With a mean-field microkinetic model on optB88-vdW//rev-vdW-DF2 (worse than guessing on published processes), we obtain for thermal ALD of Mo on Mo(110) from Mo(CO)6, then H2 (doses: 10 Pa for 2 s then 100 Pa for 10 s, with 5 s purges) (remark: this model missed its lab check; the model has no sink for the precursor's carbon, so any that stays limits growth; saturation is unsure, as dense layers rebuild the surface; unlimited, CVD-like growth from an endless supply of gas, with solid C favoured) a net growth per cycle (GPC) of Mo at 100 °C of 0.43 atoms/nm², a net growth per cycle (GPC) of Mo at 200 °C of 390 atoms/nm² and a net growth per cycle (GPC) of Mo at 400 °C of 31000 atoms/nm².